Computed values

r²SCAN+rVV10 predicts that zinc-blende palladium hydride has a shear modulus of 26 GPa and a Young's modulus of 75 GPa.